Simulation summary

Calculations on trigonal Cd6Nd2O9 [P-31m] with r²SCAN with the gap of HSE06, with independent particles yield a k (film, λ = 193 nm) of 0.51 and a refractive index n of the film at 193 nm of 2.15. With r²SCAN, with independent particles, we obtain for rhombohedral CuPt3Y2 [R-3m] a k (film, λ = 193 nm) of 1.79, a refractive index n of the film at 193 nm of 1.74 and a thickness for OD 3 at 193 nm of 60 nm. With r²SCAN+U with the gap of HSE06, with independent particles, we obtain for monoclinic Ti2CrFe2O8 [Pc] a k (film, λ = 193 nm) of 1.33 and a refractive index n of the film at 193 nm of 2.17. With r²SCAN, with independent particles, we obtain for tetragonal Sn2In2Pt15Th [P4/mmm] a k (film, λ = 193 nm) of 2.06, a refractive index n of the film at 193 nm of 2.00 and a thickness for OD 3 at 193 nm of 51 nm. With r²SCAN+rVV10 with the gap of HSE06, with independent particles, we obtain for InSb3O6 [I-42m] a k (film, λ = 193 nm) of 1.26 and a refractive index n of the film at 193 nm of 2.36. Calculations on zircon-type VScO4 with r²SCAN+U with the gap of HSE06, with independent particles yield a k (film, λ = 193 nm) of 1.04 and a refractive index n of the film at 193 nm of 2.53. Calculations on tetragonal Al3OsMn [P4/mmm] with r²SCAN, with independent particles yield a k (film, λ = 193 nm) of 2.50, a refractive index n of the film at 193 nm of 2.19 and a thickness for OD 3 at 193 nm of 42 nm. Calculations on tetragonal WSc2O6 [P4_2/mnm] with r²SCAN+U with the gap of HSE06, with independent particles yield a k (film, λ = 193 nm) of 1.17 and a refractive index n of the film at 193 nm of 1.87. With r²SCAN, with independent particles, we obtain for cubic AlRu2Sc [Fm-3m] a k (film, λ = 193 nm) of 2.39, a refractive index n of the film at 193 nm of 1.26 and a thickness for OD 3 at 193 nm of 46 nm. Calculations on NaNbSiO5 [Pnma] with r²SCAN with the gap of HSE06, with independent particles yield a k (film, λ = 193 nm) of 1.11 and a refractive index n of the film at 193 nm of 2.32. With r²SCAN+D4, with independent particles, we obtain for Zr5N4 [P-3m1] a k (film, λ = 193 nm) of 1.61 and a refractive index n of the film at 193 nm of 2.17. Calculations on monoclinic AgNaGeS3 [Cc] with r²SCAN with the gap of HSE06, with independent particles yield a k (film, λ = 193 nm) of 1.12 and a refractive index n of the film at 193 nm of 2.27.